Simulation summary

crystal	space group	method	result
MgB9N	R-3m	r2SCAN	heat of formation -0.43 eV per atom
TiSn<sub>3</sub>O<sub>8</sub>	Immm	r2SCAN	highest LO frequency of the IR-active modes 774 cm⁻¹